Relaxed structures from a DFT study of interstitial In near the interface of amorphous Al2O3 on amorphous InGa3Zn2O8

They can include metastable forms and reference structures, such as a clean host or a free molecule. Learned potentials proposed many of the starting structures, and made any amorphous part.

A periodic cell (Al52Ga30In11O158Zn20, net moment 1 μB), relaxed in HSE06:
271
Lattice="11 0 0 0 11 0 0 0 25.3497" pbc="T T T"
Ga 8.368 3.946 0.201
O 7.87 9.374 0.188
O 0.28 9.915 0.263
In 2.526 3.912 0.38
Zn 7.547 0.317 0.68
Zn 3.584 0.703 0.666
O 5.606 7.2 0.658
Ga 5.539 5.249 0.916
Ga 9.583 9.101 0.902
Ga 3.439 7.347 0.96
O 3.683 5.479 1.095
O 8.944 5.515 1.086
O 5.784 3.203 1.176
In 10.975 6.207 1.21
O 1.516 7.731 1.155
O 8.983 2.878 1.577
O 0.338 1.009 1.73
O 2.963 2.329 1.654
Zn 10.934 2.899 1.655
O 3.268 10.153 1.744
Zn 1.428 9.707 1.885
O 8.978 10.563 2.102
O 6.277 0.379 2.156
O 0.735 4.516 2.324
O 9.871 7.815 2.301
Ga 6.034 2.116 2.594
O 5.984 5.536 2.749
Zn 8.293 6.439 2.705
O 3.932 7.843 2.718
O 7.236 8.037 3.027
Ga 10.27 0.404 3.123
Zn 8.694 3.675 3.268
Ga 5.612 7.314 3.272
Ga 2.804 2.054 3.438
In 7.278 10.035 3.433
Ga 3.842 9.943 3.453
O 0.357 9.859 3.585
O 4.637 2.564 3.832
Zn 4.749 4.594 3.848
O 7.254 2.477 3.93
O 0.949 6.778 3.874
Ga 10.685 8.103 3.947
O 2.836 0.401 4.136
Ga 1.253 4.878 4.058
O 9.982 1.885 4.248
O 8.695 5.281 4.245
Zn 2.798 7.199 4.253
O 5.417 9.841 4.37
O 1.75 3.016 4.548
O 3.109 5.273 4.656
O 8.621 10.711 4.898
O 2.973 8.964 5.003
O 5.182 7.294 5.104
Zn 1.582 10.355 5.115
Ga 8.291 1.548 5.192
Ga 5.479 2.493 5.534
O 5.871 4.309 5.578
O 10.002 8.032 5.625
Zn 10.69 2.953 5.825
O 0.508 4.75 5.798
Ga 4.647 8.913 5.938
O 6.65 1.217 6.145
In 7.782 5.049 6.119
Zn 4.752 5.918 6.304
O 8.732 2.928 6.458
In 2.412 3.889 6.495
Zn 10.71 6.356 6.582
O 4.041 2.501 6.718
In 9.089 9.601 6.655
O 0.552 10.319 6.7
O 4.569 10.494 6.986
O 7.074 9.188 7.193
O 0.919 2.525 7.433
Ga 6.345 10.858 7.413
O 9.128 5.752 7.454
O 6.265 6.051 7.587
O 1.225 7.099 7.558
O 3.591 5.174 7.699
O 4.206 8.078 7.74
Zn 1.453 0.651 7.761
Ga 0.811 8.811 7.813
O 8.785 0.289 8.018
Ga 4.415 1.911 8.402
In 8.046 2.256 8.397
O 10.063 8.992 8.554
Ga 3.857 9.802 8.624
O 6.12 1.23 8.732
Zn 2.808 6.788 8.719
In 6.172 7.856 8.736
Ga 5.253 4.953 8.773
O 3.123 0.74 8.859
O 2.047 9.503 8.93
O 6.98 4.06 9.141
Ga 0.294 2.754 9.196
Zn 8.735 5.188 9.217
O 9.567 3.241 9.546
O 0.238 0.87 9.646
O 4.382 3.341 9.598
O 5.48 9.725 9.595
Ga 9.611 10.857 9.695
O 1.519 3.96 9.883
O 4.814 6.348 9.954
O 7.753 7.327 9.961
Ga 9.472 7.943 9.966
Zn 1.939 0.047 10.364
O 9.979 6.248 10.432
Zn 6.332 0.187 10.605
O 8.271 0.897 10.571
O 2.066 6.864 10.678
Ga 2.982 3.335 10.839
In 6.335 3.302 11.094
O 9.812 9.457 11.051
In 0.641 5.393 11.231
O 2.936 9.748 11.355
O 2.414 1.719 11.519
In 9.21 2.436 11.745
Ga 4.437 6.387 11.769
Zn 7.891 6.356 11.772
Ga 2.16 8.235 11.93
O 3.702 4.594 12.027
O 10.9 3.56 12.114
O 5.334 0.791 12.203
O 8.103 4.431 12.179
O 6.088 6.894 12.432
Zn 3.724 10.924 12.643
O 10.358 0.992 12.892
Ga 1.141 1.435 12.865
Ga 9.871 9.091 12.893
O 3.498 7.447 13.006
O 8.521 7.812 13.022
O 0.626 8.285 13.048
O 0.704 5.611 13.336
Ga 6.231 1.737 13.49
Ga 6.764 8.197 13.606
O 2.019 10.974 13.58
O 8.087 2.05 13.691
Zn 4.143 4.094 13.807
O 6.023 3.571 13.854
Al 0.164 4.031 13.873
Al 7.853 4.038 13.915
O 6.632 9.983 13.883
O 1.39 2.76 14.048
Al 0.732 7.027 14.326
O 9.734 9.982 14.498
O 9.552 4.013 14.636
Ga 9.488 0.891 14.654
O 7.516 5.567 14.85
Al 3.78 7.473 14.856
O 4.232 5.672 15.039
O 5.802 7.57 15.144
O 3.455 9.273 15.137
O 5.568 1.292 15.204
Al 2.081 10.429 15.228
O 2.132 6.792 15.311
O 10.367 7.242 15.382
Al 6.534 10.785 15.414
O 3.342 3.401 15.537
Al 5.896 5.757 15.683
Al 1.53 2.501 15.835
Al 8.803 6.461 15.774
O 10.592 1.896 15.915
O 0.872 4.276 15.874
Al 2.572 5.107 15.878
O 8.123 0.335 15.985
Al 10 8.957 15.995
O 2.341 0.945 16.071
O 8.316 8.178 16.139
O 0.732 9.615 16.072
Al 4.854 2.671 16.199
Al 9.87 3.546 16.415
O 5.854 4.111 16.561
O 5.802 9.746 16.597
Al 6.657 8.17 16.8
Al 4.139 9.309 16.802
O 8.171 2.856 16.986
O 9.061 5.16 16.976
O 4.113 7.595 17.043
O 6.76 6.343 17.225
Al 7.391 4.403 17.406
Al 8.054 1.2 17.529
O 2.661 5.272 17.622
O 2.951 10.179 17.633
O 4.4 1.92 17.688
O 1.649 2.564 17.783
Al 1.215 9.603 17.802
Al 2.778 1.013 17.927
O 10.286 9.107 18.122
O 10.435 3.468 18.213
Al 2.934 6.94 18.164
O 1.491 7.94 18.263
O 6.633 0.592 18.368
Al 1.29 4.322 18.364
O 9.48 0.827 18.498
Al 0.038 1.8 18.533
O 6.954 8.497 18.527
O 0.999 0.208 18.584
O 0.23 5.723 18.607
Al 9.576 5.05 18.97
Al 7.358 6.802 18.984
Al 10.85 7.423 18.981
O 7.616 4.762 19.124
O 9.103 6.848 19.11
Al 5.231 1.517 19.228
Al 9.576 10.261 19.348
Al 6.472 10.012 19.457
O 4.78 9.34 19.594
O 3.48 0.911 19.68
O 3.562 6.776 19.782
O 6.06 2.876 20.142
O 1.987 4.244 20.083
O 6.053 6.413 20.12
O 0.585 1.9 20.246
O 8.089 10.13 20.228
Al 1.1 0.156 20.474
Al 6.232 4.667 20.537
O 5.788 0.427 20.642
Al 4.994 7.824 20.598
O 2.186 9.729 20.583
O 9.894 4.689 20.691
O 0.281 7.481 20.697
Al 3.868 10.437 20.678
Al 3.045 5.486 20.838
O 10.558 10.323 20.771
Al 1.411 3.026 21.25
O 4.466 4.574 21.387
Al 6.674 1.776 21.487
Al 1.82 8.149 21.532
O 6.361 8.664 21.474
Al 0.154 5.811 21.555
O 1.913 6.259 21.937
O 3.697 8.229 21.855
Al 7.724 9.603 21.88
O 8.346 2.347 21.952
O 7.277 4.867 22.031
Al 8.951 4.196 22.131
O 1.105 0.41 22.267
O 2.783 2.436 22.251
O 0.539 3.995 22.396
O 3.996 10.923 22.481
Al 4.231 3.364 22.65
Al 10.727 10.19 22.585
O 9.198 9.067 22.706
O 7.206 0.128 22.827
O 5.714 2.428 22.839
O 9.886 6.024 22.784
Al 2.574 0.818 23.04
O 0.913 8.841 23.028
Al 6.655 5.781 23.419
O 5.095 6.425 23.363
Al 8.552 1.403 23.461
Al 9.342 7.481 23.531
Al 4.298 7.937 23.459
Al 5.469 10.835 23.499
O 10.037 0.495 23.861
O 9.326 3.735 23.915
O 7.66 7.132 23.988
Al 0.088 3.981 24.058
O 5.493 9.159 24.08
O 4.119 3.493 24.402
O 2.974 8.052 24.615
O 2.151 0.566 24.69
Al 5.767 2.592 24.758
O 6.698 4.605 24.804
Al 1.136 8.415 24.769
O 5.168 0.867 24.891
O 7.58 1.922 24.853
O 0.97 5.168 24.991
O 10.349 7.726 24.969
Al 6.662 8.207 25.023
O 0.568 2.612 25.062
Al 0.444 0.77 25.219

A periodic cell (Al52Ga30In10O158Zn20), relaxed in r2SCAN:
270
Lattice="11 0 0 0 11 0 0 0 25.3497" pbc="T T T"
Ga 8.372 3.815 0.191
O 7.847 9.344 0.219
O 0.246 9.882 0.242
In 2.506 3.871 0.415
Zn 7.53 0.316 0.704
Zn 3.595 0.66 0.671
O 5.902 7.095 0.879
Ga 9.564 9.04 0.914
Ga 5.537 5.079 0.951
O 8.9 5.384 1.135
O 3.698 5.468 1.085
Ga 3.183 7.264 1.071
O 5.769 3.11 1.202
In 10.895 6.126 1.18
O 1.377 7.707 1.21
O 9.029 2.702 1.532
O 0.36 0.933 1.726
O 2.984 2.277 1.683
Zn 10.98 2.835 1.662
O 3.268 10.058 1.697
Zn 1.397 9.809 1.867
O 8.963 10.494 2.12
O 6.283 0.351 2.206
O 0.758 4.47 2.301
O 9.834 7.736 2.328
Ga 5.98 2.085 2.687
O 5.975 5.377 2.814
Zn 8.324 6.318 2.786
Ga 5.678 7.227 2.778
O 3.925 7.744 2.754
Ga 10.259 0.34 3.121
Zn 8.774 3.441 3.242
O 7.258 7.878 3.322
Ga 3.804 9.825 3.425
In 7.288 9.935 3.438
Ga 2.814 2.046 3.482
O 0.357 9.813 3.574
O 4.623 2.576 3.942
O 1.048 6.734 3.928
Ga 10.757 8.027 3.938
O 7.234 2.433 4.013
O 2.87 0.351 4.097
Zn 4.82 4.68 4.143
Ga 1.204 4.823 4.076
O 9.893 1.788 4.228
O 8.824 5.065 4.188
O 5.408 9.764 4.337
O 1.605 2.895 4.526
Zn 2.931 7.051 4.556
O 3.034 5.079 4.711
O 8.608 10.598 4.931
O 2.984 8.941 4.991
Zn 1.603 10.333 5.088
Ga 8.179 1.386 5.269
O 4.905 7.075 5.455
O 10.01 7.955 5.597
Ga 5.421 2.391 5.664
Zn 10.799 2.719 5.722
O 5.924 4.226 5.838
O 0.386 4.651 5.801
Ga 4.766 8.852 5.841
In 7.959 4.724 6.033
O 6.489 0.966 6.136
O 8.741 2.708 6.511
In 2.328 3.915 6.571
Zn 10.661 6.29 6.619
O 0.55 10.341 6.636
In 9.018 9.445 6.667
O 3.941 2.452 6.781
Zn 4.859 5.76 6.839
O 7.002 8.998 7.133
O 0.967 2.333 7.333
O 4.537 9.893 7.321
O 8.995 5.738 7.417
O 1.249 7.11 7.406
Zn 1.713 0.511 7.683
Ga 0.81 8.81 7.705
Ga 6.29 10.701 7.679
O 3.304 5.214 7.803
O 8.551 0.088 8.074
O 6.007 5.971 8.339
Ga 4.397 2.007 8.51
In 8.042 2.186 8.524
O 10.088 8.91 8.497
O 6.087 1.325 8.691
O 2.016 9.529 8.836
O 3.235 0.679 8.933
Zn 2.547 6.633 8.859
In 6.424 7.917 8.907
Ga 0.333 2.63 9.082
Ga 3.883 9.661 9.192
Zn 8.815 5.151 9.284
O 7.269 3.896 9.434
O 9.672 3.182 9.472
O 5.841 9.932 9.548
O 0.146 0.776 9.553
O 4.296 7.8 9.6
O 1.526 3.85 9.704
Ga 5.678 4.728 9.685
Ga 9.535 10.806 9.708
O 4.411 3.318 9.777
O 8.023 7.208 9.972
Ga 9.758 7.822 9.985
O 10.323 6.116 10.15
Zn 1.77 0.021 10.288
O 8.261 1.001 10.539
O 1.865 7.037 10.649
Zn 6.377 0.42 10.678
Ga 2.892 3.255 10.827
O 9.897 9.44 11.007
O 3.076 9.827 11.164
In 0.845 5.278 11.301
O 5.258 5.546 11.265
O 2.269 1.613 11.415
Ga 4.695 7.288 11.39
In 9.108 2.655 11.636
Zn 7.788 6.5 11.853
Ga 2.131 8.369 11.885
O 5.234 1.16 12.039
O 6.289 7.914 11.977
O 10.965 3.442 12.116
O 2.777 4.469 12.141
O 8.271 4.645 12.136
Zn 3.586 0.286 12.444
O 10.192 0.961 12.809
Ga 0.942 1.551 12.758
O 3.574 7.634 12.84
Ga 9.924 9.264 12.9
Zn 4.443 4.756 12.992
O 8.618 7.941 13.113
O 0.666 8.42 13.059
O 0.394 5.697 13.329
O 1.92 0.019 13.414
Ga 6.122 1.977 13.405
O 7.981 2.201 13.533
O 6 3.806 13.602
Ga 6.894 8.586 13.571
Al 7.846 4.162 13.781
O 6.673 10.355 13.795
Al 0.119 4.061 13.903
O 1.251 2.703 14.086
Al 0.668 7.094 14.292
O 9.741 10.085 14.539
Ga 9.442 0.99 14.619
O 9.487 3.982 14.618
O 7.528 5.699 14.727
Al 3.797 7.566 14.674
O 4.277 5.762 14.803
O 5.819 7.725 14.96
O 3.402 9.348 15.032
O 5.497 1.508 15.119
O 2.163 6.834 15.121
Al 2.023 10.508 15.076
Al 6.476 0.032 15.37
O 10.392 7.336 15.447
Al 5.901 5.859 15.528
O 3.228 3.484 15.578
Al 2.601 5.158 15.729
Al 8.791 6.574 15.706
Al 1.581 2.569 15.817
O 0.808 4.343 15.837
O 8.074 0.495 15.943
O 2.347 0.962 16.018
O 10.52 1.911 15.979
Al 10.006 9.046 16.022
O 0.761 9.68 16.033
Al 4.758 2.838 16.122
O 8.289 8.294 16.071
Al 9.84 3.6 16.386
O 5.838 4.231 16.427
O 5.767 9.881 16.474
Al 6.616 8.287 16.689
Al 4.108 9.4 16.661
O 9.027 5.247 16.912
O 8.129 2.953 17.015
O 4.151 7.689 16.964
O 6.729 6.455 17.116
Al 7.345 4.509 17.33
Al 8.062 1.296 17.511
O 2.646 5.379 17.505
O 4.407 2.024 17.634
O 1.64 2.603 17.749
Al 1.272 9.673 17.742
O 3.022 10.233 17.657
Al 2.798 1.073 17.873
Al 2.97 7.018 18.094
O 10.265 9.168 18.065
O 10.421 3.529 18.182
O 1.505 8.006 18.212
O 6.621 0.669 18.324
Al 1.29 4.394 18.261
O 6.92 8.608 18.424
O 9.447 0.863 18.519
Al 0.025 1.841 18.474
O 1.007 0.242 18.554
O 0.221 5.783 18.58
Al 9.552 5.115 18.904
Al 7.332 6.904 18.888
Al 10.851 7.49 18.916
O 7.567 4.872 19.055
O 9.084 6.93 19.052
Al 5.225 1.629 19.175
Al 6.468 10.124 19.347
Al 9.534 10.275 19.33
O 3.499 0.997 19.644
O 3.554 6.837 19.741
O 4.845 9.394 19.704
O 2 4.27 20.009
O 6.038 2.988 20.107
O 6.064 6.52 20.091
O 0.572 1.918 20.211
O 8.036 10.078 20.225
Al 1.083 0.176 20.444
Al 6.248 4.773 20.495
O 5.806 0.533 20.613
O 9.85 4.733 20.633
O 0.272 7.546 20.647
O 2.227 9.773 20.594
Al 4.993 7.873 20.666
O 10.54 10.334 20.744
Al 3.892 10.55 20.656
Al 3.028 5.528 20.778
Al 1.415 3.055 21.186
Al 6.634 1.897 21.447
O 4.46 4.676 21.418
Al 0.119 5.855 21.467
Al 1.822 8.164 21.51
O 6.304 8.589 21.722
O 1.864 6.251 21.883
O 3.668 8.131 21.928
Al 7.689 9.564 21.887
O 8.321 2.339 21.956
O 7.271 4.891 22.019
Al 8.971 4.225 22.116
O 2.78 2.462 22.228
O 1.1 0.415 22.254
O 0.489 3.969 22.344
O 4.013 10.925 22.481
Al 10.72 10.18 22.554
Al 4.207 3.425 22.656
O 9.883 6.031 22.732
O 9.194 9.052 22.689
O 5.699 2.487 22.832
O 7.189 0.051 22.887
Al 2.574 0.831 23.026
O 0.902 8.83 23.023
Al 8.501 1.318 23.426
Al 6.654 5.727 23.462
Al 9.325 7.465 23.497
Al 4.247 7.871 23.543
Al 5.462 10.735 23.531
O 5.098 6.385 23.638
O 10.024 0.472 23.843
O 9.332 3.773 23.912
Al 0.1 3.957 24.023
O 7.674 7.077 24.005
O 5.402 9.098 24.237
O 4.095 3.466 24.427
O 2.153 0.543 24.684
Al 5.757 2.559 24.741
O 2.9 7.969 24.687
O 7.581 1.899 24.84
O 6.69 4.502 24.814
Al 1.077 8.383 24.765
O 5.175 0.831 24.89
O 0.976 5.152 24.969
O 10.307 7.679 24.965
Al 6.676 8.142 25.032
O 0.568 2.587 25.054
Al 0.427 0.74 25.178
